- reaction MoH(Cp)* → MoH* + (Cp)* on Mo(110): harmonic transition-state theory on r2SCAN+rVV10//rev-vdW-DF2 (remark: the same calculation in rev-vdW-DF2 missed its lab check on barriers) log10 of the forward rate constant in s⁻¹ (200 °C) 7.9, log10 of the forward rate constant in s⁻¹ (300 °C) 8.8, log10 of the forward rate constant in s⁻¹ (400 °C) 9.4, log10 of the backward rate constant in s⁻¹ (300 °C, per site at unit coverages) 10.3
- the reaction CH3C(C)CHCCH3* + O* → CH3C(C)CHCCH2* + OH* on Ru(0001): harmonic transition-state theory on RPBE//rev-vdW-DF2 log10 of the forward rate constant in s⁻¹ (200 °C, per site at unit coverages) -0.9, log10 of the forward rate constant in s⁻¹ (300 °C, per site at unit coverages) 1.6, log10 of the forward rate constant in s⁻¹ (400 °C, per site at unit coverages) 3.3, log10 of the backward rate constant in s⁻¹ (300 °C, per site at unit coverages) 5.1